DFT results

tetragonal HfTiC2 (space group P4/mmm) | DFT (PBE) | formation energy per atom: -0.9 eV atom⁻¹